Computed values

* monoclinic MgSc5Se6 (C2/m, #12), (010) surface, 5.7-Å-thick slab: r²SCAN+D3(BJ)-ATM DOS within ~0.2 eV of E_F 0.553 states/eV per atom
* SrIn5 (P6/mmm): OFR2 DOS within ~0.2 eV of E_F 0.497 states/eV per atom